Task: estimate the r2SCAN+SOC result for Zn2In3 (P63/mmc).
Answer: density of states within about 0.4 eV of the Fermi level 0.350 states/eV per atom